First-principles data

| crystal | space group | functional | DOS(EF) [per eV per atom] |
|---|---|---|---|
| tetragonal Ir2ZnIn | #123 | DFT (r2SCAN) | 0.24 |
| rhombohedral Sr2ZnSbO6 | #148 | DFT (r2SCAN) | 0.50 |
| cubic Mn6AlGe | #200 | DFT (r2SCAN) | 0.56 |
| orthorhombic Y3Rh3Ga | #63 | DFT (r2SCAN) | 0.55 |
| CrIrBe4 | F-43m | DFT (r2SCAN) | 0.16 |
| cubic Fr3MnH6 | #225 | DFT (r2SCAN) | 0.21 |
| orthorhombic La6Co2Ag | #71 | DFT (r2SCAN) | 0.79 |
| monoclinic Ni3Cu4Au2 | #12 | DFT (r2SCAN) | 0.53 |
| tetragonal K8PbTe6 | #121 | r²SCAN+rVV10 | 0.23 |
| orthorhombic YPdPt | #63 | DFT (r2SCAN) | 0.29 |
| CrPd6Pt2 | P-1 | DFT (r2SCAN) | 1.40 |
| orthorhombic Sr6Rh2Sn | #71 | DFT (r2SCAN) | 0.32 |